PBEsol gives Sr2AsCl (space group R-3m) a volume of 30.1 A^3/atom.

SCAN gives NiIr7 (space group Fm-3m) a total magnetic moment per atom of 0.31 μB/atom.

LDA predicts that SnInPSe (space group P3m1) has a calculated bandgap energy of 0.17 eV.

PET-OMAD-S (machine-learned potential) gives Pb3CdTe4 (space group Pmmm) (ε_biax = -1% in the (001) plane) (remark: without LO-TO splitting) a highest Γ-point phonon frequency of 115 1/cm.

r2SCAN gives SrHfO3 (space group Cmcm) (remark: without LO-TO splitting) a highest Γ-point phonon frequency of 824 1/cm.

TM predicts that ScZrP2 (space group R-3m) has a volume of 18.2 A^3/atom.

r2SCAN predicts that Sc3In3AlGaN8 (space group P2/m) has a static relative permittivity of 61.1.

MACE-MPA-0+D3(BJ) (machine-learned potential) gives LiNbOsSi (space group F-43m) (remark: without LO-TO splitting) a highest Γ-point phonon frequency of 512 1/cm.

PBEsol predicts that NaCl-type GaAs has a formation energy per atom of -0.05 eV atom⁻¹. Measurements on GaAs (F-43m) find a formation enthalpy of -71 kJ/mol (298 K).

PBEsol predicts that Ba4AuGa (space group P4/mmm) has an incompressibility of 17 GPa.

r2SCAN gives NaSbSSe (space group R3m) an effective mass of electrons of 0.21 m0.

PET-OMat-S (machine-learned potential) gives CaSc3N (space group Pm-3m) a lowest ω_opt(Γ) (< 0 if imaginary) of 153.9 1/cm.

PET-OMat-S (machine-learned potential) gives Mg4HfGeO8 (space group F-43m) a volume of 11.1 A^3/atom.

LDA predicts that Y2SiSe (space group R-3m) has a DOS near E_F (about ±0.2 eV) of 0.247 states/eV per atom and an average Fermi velocity of 4.561 10⁵ m/s.

r2SCAN predicts that Na2Al2P2S (space group C2/m) has a mean distance between the sodium site and the 2 closest atoms of 2.828 Å.

LDA predicts that Sr4SeTe3 (space group Cmmm) has a volume of 33.2 A^3/atom.

vdW-DF-cx predicts that AgPtCuAl (space group Pmmm) (remark: doubtful: the cell and its end members may not have kept one structure) has an enthalpy of mixing ΔH_mix from the P4/mmm end members Pt2CuAl and Ag2CuAl of 11.47 meV/atom.

HSE06 predicts that LaHf2Zn (space group P4/mmm) (remark: doubtful: it includes the strain energy of another functional's geometry) has a formation energy per atom of 0.11 eV atom⁻¹.

r2SCAN predicts that PdIrGe (space group P4/nmm) has a DOS near E_F (about ±0.2 eV) of 0.624 states/eV per atom, an unscreened plasma energy averaged over polarisation directions of 4.733 eV, an in-plane Drude plasma frequency of 4.920 eV, a c-axis Drude plasma frequency of 4.335 eV, a product of resistivity and electron mean free path, averaged over directions of 10.58 10⁻¹⁶ Ω m² and a bulk resistivity × MFP, basal plane of 10.16 10⁻¹⁶ Ω m².

HSE06 gives Hf5Al (space group Cmmm) a calculated bandgap energy of 0.00 eV.

BEEF-vdW predicts that Pt4Cu (space group I4/mmm) has a volume of 15.2 A^3/atom.

r2SCAN+SOC predicts that Na2HgGeSe4 (space group I-42m) has a formation energy per atom of -0.72 eV atom⁻¹.

r2SCAN+SOC predicts that omega-Nb (space group P6/mmm) has a DOS near E_F (about ±0.2 eV) of 0.944 states/eV per atom.

HSE06 gives Cs2AuCl (space group P4/mmm) a calculated smallest valence-to-conduction band gap at the same k-point of 3.240 eV.

evGW@r2SCAN predicts that CdZn3Se3Te (space group Cm) has a calculated bandgap energy of 1.81 eV.

r2SCAN gives TiWCu (space group P4/nmm) a cell parameter a of 3.147 Å, a cell parameter along the c axis of 8.832 Å, a calculated density of 11.21 g/cm^3, a mean nearest-neighbor separation of 2.631 Å, a smallest first-neighbour distance of titanium of 2.632 Å and a maximum distance from Ti to its first-shell neighbors of 2.748 Å.

PBEsol gives Ti3AgGa2 (space group P4/mmm) a volume of 15.5 A^3/atom.

PBEsol gives CuO (space group P42/mmc) (+2.4% strain along [001], no Poisson relaxation) a bulk resistivity × MFP, basal plane of 16.27 10⁻¹⁶ Ω m², a c-axis resistivity scaling figure of merit (ρ_0λ) of 8.116 10⁻¹⁶ Ω m², a total energy per atom referenced to zero strain of 6.847 meV/atom and a σ (uniaxial, tension positive) of 8.395 GPa.

rVV10 gives PbZnSSe (space group P63mc) a lowest ω_opt(Γ) (< 0 if imaginary) of 16.73 1/cm.

MACE-MPA-0 (machine-learned potential) gives BaLaPt4 (space group F-43m) a G_VRH of 35.65 GPa, a VRH-averaged elastic modulus E of 96.88 GPa, a second-order elastic constant C11 of 150.8 GPa, a second-order elastic constant C12 of 96.11 GPa, a second-order elastic constant C44 of 42.57 GPa and a Hill-averaged Poisson ratio of 0.359.

SevenNet-l3i5 (machine-learned potential) gives Ag5H4F (space group R-3m) (remark: without LO-TO splitting) a highest Γ-point phonon frequency of 795 1/cm.

r2SCAN predicts that corundum-type In2O3 (space group R-3c) ((11-20) biaxial strain, ε_∥ = +1.5%, ε_⊥ = 0) has a total energy per atom referenced to zero strain of 6.595 meV/atom and a mean in-plane stress σ_∥ (positive = tensile) of 5.342 GPa.